r2SCAN on r2SCAN+rVV10 geometries gives a surface Zn atom (bonded to 3 O, and to C of the adsorbate; 0.3 Å above the adsorbate-free surface's top heavy atom) beside the adsorbed product of the step InMe3 → InMe2* + Me* on bare wurtzite ZnO(10-10) (coverage 0.75 per nm²) (remark: the product may have lower forms) a Bader charge on Zn in the ground state of 1.08 e and a Q$_{Bader}$ of Zn (final state, incl. core-hole charge) of 1.66 e.